Sn4GaAg3Ba2 (space group P-4m2)
functional: SG4
density of electronic states g(E) within roughly 0.4 eV on either side of the Fermi level: 0.407 states/eV per atom

CuSr2O3 (space group Immm), Re(Sr), 1 of 10 replaced
functional: DFT (r2SCAN)
density of electronic states g(E) within roughly 0.4 eV on either side of the Fermi level: 0.175 states/eV per atom

PdAuCuSn2 (space group P3m1), (11-20) surface, 8.8 Å film
functional: DFT (r2SCAN)
calculated band gap: 0.0 eV

AlGa3In2N6 (space group R3), P(N) (site 4 of 4), 1 of 12 replaced
functional: DFT (r2SCAN)
substitution energy E_sub: 1.4 eV

VAg3S3Se (space group R3m)
functional: SCAN
orientationally averaged effective hole mass (harmonic average): 0.702 m₀
50th-percentile optical transition energy: 4.016 eV

HgSnSe2 (space group R3m), freestanding sheet, 1-layer slab
functional: r²SCAN+D3(BJ)
remark: doubtful
electron affinity (EA): 4.3 eV

PdRb2H2 (001) surface (space group I4/mmm), 6.3 Å thick film
functional: HISS
calculated smallest direct gap: 2.236 eV

FeNi4 (space group R-3m), Co substituting for Ni (next to 3 Fe and 9 Ni), 1 in 28
functional: DFT (r2SCAN)
density of electronic states g(E) within roughly 0.4 eV on either side of the Fermi level: 0.996 states/eV per atom
spin polarisation near the Fermi level: -72.05 %
net μ_spin per cell: 41.04 μ_B
highest spin magnetic moment among all atomic sites: 2.894 μ_B